With HSE06, we obtain for Bi₂₄TcAs₇S₄₈ (P1, triclinic) a calculated smallest direct band-gap energy Eg,dir of 1.28 eV. Calculations on Mg₃Se₂S (Cc, monoclinic) with HSE06 yield a calculated smallest direct band-gap energy Eg,dir of 3.85 eV and a calculated E_gap with SO coupling of 3.75 eV. With HSE06, we obtain for MgSc2Te4 (C2/m) a calculated smallest direct band-gap energy Eg,dir of 1.53 eV, a calculated E_gap with SO coupling of 0.80 eV, a mass per unit volume of 5.02 g/cm^3 and an energy above the convex hull of competing phases of 27 meV atom⁻¹. With HSE06+D3, we obtain for InSb₃Se₆ (P2₁/m, monoclinic) a calculated smallest direct band-gap energy Eg,dir of 0.88 eV, a calculated E_gap with SO coupling of 0.81 eV, a mass per unit volume of 6.03 g/cm^3 and an energy above the convex hull of competing phases of 18 meV atom⁻¹. Calculations on GaNb₃O₉ (Pmc2₁, orthorhombic) with r2SCANh yield a calculated smallest direct band-gap energy Eg,dir of 3.94 eV, a calculated E_gap with SO coupling of 3.92 eV, a mass per unit volume of 5.25 g/cm^3 and an energy above the convex hull of competing phases of 92 meV atom⁻¹. Calculations on CsCuF₄ (I4/mcm, tetragonal) with r2SCAN+U yield a calculated smallest direct band-gap energy Eg,dir of 2.39 eV. When FePO4 (Cmcm) is measured, the density is 3.86 g/cm³ (ε, orthorhombic, CrVO4 type, 298 K, average of several determinations, X-ray crystal structure). Calculations on CrVO4-type ferric phosphate with HSE06 yield a calculated smallest direct band-gap energy Eg,dir of 3.45 eV, a mass per unit volume of 3.84 g/cm^3 and an energy above the convex hull of competing phases of 41 meV atom⁻¹. In experiments on Bi2Ge2Te5 (P-3m1), the density is 7.28 g/cm³ (trigonal, 87 K, calculated from lattice parameters). Calculations on Bi2Ge2Te5 (P-3m1) with HSE06+D3 yield a calculated smallest direct band-gap energy Eg,dir of 0.61 eV, a calculated E_gap with SO coupling of 0.09 eV, a mass per unit volume of 7.64 g/cm^3 and an energy above the convex hull of competing phases of 10 meV atom⁻¹. With HSEsol, we obtain for KTiTaO₅ (Pnma, orthorhombic) a calculated smallest direct band-gap energy Eg,dir of 4.89 eV, a mass per unit volume of 5.24 g/cm^3 and an energy above the convex hull of competing phases of 27 meV atom⁻¹. With HSE06, we obtain for SrNb₈O₁₄ (Pbam, orthorhombic) a calculated smallest direct band-gap energy Eg,dir of 0.92 eV. Calculations on silver hexafluorosilicate (Ag₂SiF₆) (C2/m, monoclinic) with HSE06 yield a calculated smallest direct band-gap energy Eg,dir of 4.68 eV. Calculations on NbSiO₄ (Pnma, orthorhombic) with HSE06 yield a calculated smallest direct band-gap energy Eg,dir of 2.19 eV and a calculated E_gap with SO coupling of 2.10 eV. With HSE06, we obtain for CaGa₂I₆ (R3̄, rhombohedral) a calculated smallest direct band-gap energy Eg,dir of 3.14 eV. Calculations on Cu2GeTe2Se (Cmc21) with HSE06 yield a calculated smallest direct band-gap energy Eg,dir of 0.59 eV. Calculations on RbLaW2O8 (C2/m) with HSE06 yield a calculated smallest direct band-gap energy Eg,dir of 5.22 eV and a calculated E_gap with SO coupling of 5.14 eV. Calculations on RaGe₇N₁₀ (Pc, monoclinic) with HSE06 yield a calculated smallest direct band-gap energy Eg,dir of 3.82 eV. With HSE06, we obtain for GaAlN2 (Pna21) a calculated smallest direct band-gap energy Eg,dir of 4.44 eV and a calculated E_gap with SO coupling of 4.44 eV. With HSE06, we obtain for Ba₇AgGa₅Se₁₅ (P31c, trigonal) a calculated smallest direct band-gap energy Eg,dir of 3.04 eV. Calculations on Ce₂ThO₆ (Immm, orthorhombic) with HSE06 yield a calculated smallest direct band-gap energy Eg,dir of 3.55 eV. With HSE06, we obtain for Sm₆NpO₁₂ (R3̄, rhombohedral) (remark: 4f levels left out) a calculated smallest direct band-gap energy Eg,dir of 3.73 eV. With HSE06, we obtain for La4Ga6O15 (Ima2) a calculated smallest direct band-gap energy Eg,dir of 4.76 eV, a calculated E_gap with SO coupling of 4.74 eV, a mass per unit volume of 5.95 g/cm^3 and an energy above the convex hull of competing phases of 8 meV atom⁻¹. Calculations on Hf₃GeO₈ (I4̄2m, tetragonal) with HSE06 yield a calculated smallest direct band-gap energy Eg,dir of 6.56 eV and a calculated E_gap with SO coupling of 6.35 eV. With HSE06, we obtain for Tl₃SiTe₃ (P1̄, triclinic) a calculated smallest direct band-gap energy Eg,dir of 1.46 eV and a calculated E_gap with SO coupling of 1.24 eV. Calculations on Ca₄SiP₄ (P4̄3n, cubic) with HSE06 yield a calculated smallest direct band-gap energy Eg,dir of 1.93 eV.